DFT results

| Compound | Space group | Case | Method | Remark | Result |
|---|---|---|---|---|---|
| orthorhombic RhYSb | Pnma, no. 62 | - | r2SCAN meta-GGA | - | formation enthalpy -1.11 eV per atom |
| rhombohedral Ta2CuLiS4 | R-3m, no. 166 | (0001) surface, differently terminated | r2SCAN meta-GGA | may be polar | specific surface energy 1.25 J/m2 |